First-principles data

With r2SCAN, we obtain for an O atom (bonded to 4 Zn; 2.79 Å from the defect) at an O vacancy (charge 0; the missing O was bonded to 1 In and 3 Zn; nearest metals Zn at 1.6 Å, Zn at 1.7 Å, In at 2.2 Å, Zn at 2.6 Å and Zn at 3.1 Å) in amorphous In-Zn oxide (In:Zn = 1:5) (remark: such values missed their lab check; a learned potential made the glass) a ¹⁷O quadrupolar coupling constant C_Q of 1.53 MHz and an electric field gradient asymmetry parameter of 0.19. Calculations on an O atom (bonded to 2 In, 1 Ga and 1 Zn; 2.78 Å from the defect) at an O vacancy holding one H (charge +1; as H on metal; the missing O was bonded to 1 In, 1 Ga and 1 Zn; nearest metals Ga at 1.8 Å, In at 2.3 Å, Zn at 2.6 Å, Ga at 3.3 Å and Zn at 3.5 Å) in amorphous indium gallium zinc oxide with an atomic ratio of In:Ga:Zn = 2:1:1 with HSE06 on r2SCAN geometries (remark: such values missed their lab check; a learned potential made the glass; the sign means little, as η is near 1) yield a ¹⁷O quadrupolar coupling constant C_Q of -2.31 MHz. With LAK on r2SCAN geometries, we obtain for an O atom (of a hydroxyl; neighbours In at 2.14 Å (which has 5 O), In at 2.22 Å (6 O); H at 0.974 Å; 0.97 Å from the defect) at interstitial H (charge -1; as a hydroxyl; nearest metals In at 2.6 Å, In at 2.7 Å, In at 3.0 Å, Zn at 3.0 Å and In at 3.2 Å) in amorphous indium gallium zinc oxide with an atomic ratio of In:Ga:Zn = 4:2:3 (remark: such values missed their lab check; a learned potential made the glass; metals trap two of the electrons, and in HSE06 such forms are almost never as stable as charge +1) a ¹⁷O quadrupolar coupling constant C_Q of -6.13 MHz and an electric field gradient asymmetry parameter of 0.37. With LAK on r2SCAN geometries, we obtain for an O atom (neighbours Ga at 1.84 Å (which has 4 O), Ga at 1.88 Å (4 O), Zn at 1.99 Å (4 O); 2.56 Å from the defect) at an O vacancy holding one H (charge +1; as H on metal; the missing O was bonded to 1 In, 1 Ga and 1 Zn; nearest metals Zn at 1.9 Å, In at 2.1 Å, Ga at 2.7 Å, Zn at 3.4 Å and Zn at 3.4 Å) in InGaZnO4 in a low-density amorphous state at 5.53 g/cm³ (remark: such values missed their lab check; a learned potential made the glass; includes a lasting rearrangement of the glass) a ¹⁷O quadrupolar coupling constant C_Q of 5.02 MHz and an electric field gradient asymmetry parameter of 0.10. Calculations on an O atom (bonded to 4 In at 2.10 to 2.35 Å) in amorphous indium gallium zinc oxide with an atomic ratio of In:Ga:Zn = 3:1:1 (quenched, defect-free, sample ID 2) with LAK on r2SCAN geometries (remark: such values missed their lab check; a learned potential made the glass) yield a ¹⁷O quadrupolar coupling constant C_Q of 3.11 MHz. With LAK on r2SCAN geometries, we obtain for an O atom (bonded to 2 In and 1 Ga; 3.28 Å from the defect) at an O vacancy (charge 0; the missing O was bonded to 3 In; nearest metals In at 1.8 Å, In at 1.8 Å, In at 3.0 Å, In at 3.2 Å and In at 3.5 Å) in amorphous indium gallium zinc oxide with an atomic ratio of In:Ga:Zn = 10:1:1 (remark: such values missed their lab check; a learned potential made the glass) a ¹⁷O quadrupolar coupling constant C_Q of 4.58 MHz. Calculations on an O atom (bonded to 2 In, 1 Ga and 1 Zn; 3.70 Å from the defect) at interstitial H (charge -1; as a hydroxyl; nearest metals Zn at 2.5 Å, In at 2.6 Å, Zn at 2.6 Å, Zn at 2.9 Å and Zn at 3.0 Å) in amorphous indium gallium zinc oxide with an atomic ratio of In:Ga:Zn = 1:1:2 with LAK on r2SCAN geometries (remark: such values missed their lab check; a learned potential made the glass; it may ionize in a larger cell; metals trap two of the electrons, and in HSE06 such forms are almost never as stable as charge +1; includes a lasting rearrangement of the glass; the sign means little, as η is near 1) yield a ¹⁷O quadrupolar coupling constant C_Q of 2.69 MHz. Calculations on an O atom (bonded to 3 In; to 4 In without the defect; 3.50 Å from the defect) at an O vacancy (charge +2; the missing O was bonded to 2 In and 1 Ga; nearest metals In at 2.4 Å, In at 2.5 Å, Ga at 3.0 Å, In at 3.2 Å and Ga at 3.4 Å) in a-InGaO (In:Ga = 3:1) with HSE06 on r2SCAN geometries (remark: such values missed their lab check; a learned potential made the glass) yield a ¹⁷O quadrupolar coupling constant C_Q of 3.00 MHz. Calculations on an O atom (bonded to 1 In and 3 Ga at 1.98 to 2.29 Å) in a-InGaO (In:Ga = 1:5) (quenched, defect-free, sample ID 1) with LAK on r2SCAN geometries (remark: such values missed their lab check; a learned potential made the glass; the sign means little, as η is near 1) yield a ¹⁷O quadrupolar coupling constant C_Q of -0.78 MHz. With HSE06 on r2SCAN geometries, we obtain for an O atom (bonded to 1 Ga and 3 Zn; 2.00 Å from the defect) at interstitial H (charge -1; as a hydroxyl; nearest metals Zn at 2.3 Å, Zn at 2.4 Å, Ga at 2.4 Å, Zn at 2.7 Å and Zn at 2.9 Å) in amorphous indium gallium zinc oxide with an atomic ratio of In:Ga:Zn = 1:3:6 (remark: such values missed their lab check; a learned potential made the glass; metals trap two of the electrons, and in HSE06 such forms are almost never as stable as charge +1) a ¹⁷O quadrupolar coupling constant C_Q of 2.41 MHz. Calculations on an O atom (bonded to 1 In, 1 Ga and 2 Zn; 2.62 Å from the defect) at interstitial H (charge +1; as a hydroxyl; nearest metals Ga at 2.4 Å, Zn at 2.6 Å, In at 2.6 Å, Ga at 2.7 Å and Zn at 2.9 Å) in amorphous indium gallium zinc oxide with an atomic ratio of In:Ga:Zn = 1:3:2 with LAK on r2SCAN geometries (remark: such values missed their lab check; a learned potential made the glass) yield a ¹⁷O quadrupolar coupling constant C_Q of -2.55 MHz. Calculations on an O atom (bonded to 1 In and 3 Zn; 3.10 Å from the defect) at interstitial H (charge -1; as a hydroxyl; nearest metals In at 2.6 Å, In at 2.6 Å, Zn at 2.7 Å, In at 2.7 Å and In at 2.9 Å) in a-InZnO (In:Zn = 1:1) with r2SCAN (remark: such values missed their lab check; a learned potential made the glass; it may ionize in a larger cell; metals trap two of the electrons, and in HSE06 such forms are almost never as stable as charge +1; the sign means little, as η is near 1) yield a ¹⁷O quadrupolar coupling constant C_Q of -2.59 MHz and an electric field gradient asymmetry parameter of 0.94. With r2SCAN, we obtain for an O atom (bonded to 2 Ga and 1 Zn; 2.61 Å from the defect) at interstitial H (charge +1; as a hydroxyl; nearest metals Ga at 2.5 Å, In at 2.7 Å, Ga at 2.8 Å, Zn at 2.8 Å and In at 2.9 Å) in amorphous In-Ga-Zn oxide (In:Ga:Zn = 2:2:1) (remark: such values missed their lab check; a learned potential made the glass) a ¹⁷O quadrupolar coupling constant C_Q of 5.55 MHz and an electric field gradient asymmetry parameter of 0.57. With r2SCAN, we obtain for an O atom (bonded to 1 In and 3 Zn; 3.78 Å from the defect) at interstitial H (charge -1; as a hydroxyl; nearest metals Zn at 2.0 Å, Zn at 2.2 Å, Zn at 2.6 Å, In at 2.6 Å and Zn at 2.7 Å) in a-InZnO (In:Zn = 1:3) (remark: such values missed their lab check; a learned potential made the glass; it may ionize in a larger cell; metals trap two of the electrons, and in HSE06 such forms are almost never as stable as charge +1) a ¹⁷O quadrupolar coupling constant C_Q of 2.55 MHz and an electric field gradient asymmetry parameter of 0.39. With LAK on r2SCAN geometries, we obtain for an O atom (bonded to 4 Zn; 3.67 Å from the defect) at an O vacancy (charge +2; the missing O was bonded to 1 In, 1 Ga and 1 Zn; nearest metals Ga at 1.9 Å, In at 2.1 Å, Zn at 2.3 Å, Zn at 3.2 Å and Zn at 3.3 Å) in amorphous indium gallium zinc oxide with an atomic ratio of In:Ga:Zn = 1:1:4 (remark: such values missed their lab check; a learned potential made the glass; includes a lasting rearrangement of the glass) a ¹⁷O quadrupolar coupling constant C_Q of 1.28 MHz. Calculations on an O atom (bonded to 4 Zn at 1.97 to 2.03 Å) in a-GaZnO (Ga:Zn = 1:5) (quenched, defect-free, sample ID 1) with r2SCAN with semicore states (remark: such values missed their lab check; a learned potential made the glass) yield a ¹⁷O quadrupolar coupling constant C_Q of 3.86 MHz. Calculations on an O atom (bonded to 3 In and 1 Zn; 2.80 Å from the defect) at interstitial H (charge +1; as a hydroxyl; nearest metals In at 2.5 Å, In at 2.6 Å, In at 2.7 Å, In at 2.7 Å and In at 3.0 Å) in amorphous indium gallium zinc oxide with an atomic ratio of In:Ga:Zn = 5:1:3 with LAK on r2SCAN geometries (remark: such values missed their lab check; a learned potential made the glass) yield a ¹⁷O quadrupolar coupling constant C_Q of 3.56 MHz. Calculations on an O atom (bonded to 2 Ga; 3.16 Å from the defect) at an O vacancy (charge 0; the missing O was bonded to 4 Ga; nearest metals Ga at 1.4 Å, Ga at 2.0 Å, Ga at 2.1 Å, Ga at 2.2 Å and Ga at 3.4 Å) in amorphous form of Ga2O3 with HSE06 on r2SCAN geometries (remark: such values missed their lab check; a learned potential made the glass) yield a ¹⁷O quadrupolar coupling constant C_Q of 5.01 MHz. With LAK on r2SCAN geometries, we obtain for an O atom (bonded to 2 In and 2 Zn; 3.05 Å from the defect) at an O vacancy (charge +2; the missing O was bonded to 3 In and 1 Zn; nearest metals Zn at 1.9 Å, In at 2.3 Å, In at 2.4 Å, In at 2.6 Å and In at 3.4 Å) in amorphous indium gallium zinc oxide with an atomic ratio of In:Ga:Zn = 3:1:2 (remark: such values missed their lab check; a learned potential made the glass; includes a lasting rearrangement of the glass) a ¹⁷O quadrupolar coupling constant C_Q of 3.43 MHz. With LAK on r2SCAN geometries, we obtain for an O atom (neighbours Ga at 1.91 Å (which has 4 O), Ga at 1.91 Å (4 O), Zn at 2.01 Å (3 O), Zn at 2.14 Å (4 O); 2.68 Å from the defect) at an O vacancy holding one H (charge +1; as H on metal; the missing O was bonded to 1 Ga and 3 Zn; nearest metals Zn at 1.7 Å, Zn at 1.8 Å, Zn at 2.6 Å, Ga at 3.2 Å and Ga at 3.2 Å) in amorphous Ga-Zn oxide (Ga:Zn = 1:1) (remark: such values missed their lab check; a learned potential made the glass; includes a lasting rearrangement of the glass) a ¹⁷O quadrupolar coupling constant C_Q of 2.55 MHz and an electric field gradient asymmetry parameter of 0.84. Calculations on an O atom (bonded to 2 In and 1 Ga; 2.74 Å from the defect) at an O vacancy holding one H (charge +1; as H on metal; the missing O was bonded to 2 In and 1 Ga; nearest metals Ga at 1.7 Å, In at 2.1 Å, In at 2.8 Å, Ga at 3.1 Å and Ga at 3.2 Å) in amorphous In-Ga oxide (In:Ga = 1:1) with r2SCAN (remark: such values missed their lab check; a learned potential made the glass) yield a ¹⁷O quadrupolar coupling constant C_Q of 4.93 MHz and an electric field gradient asymmetry parameter of 0.61.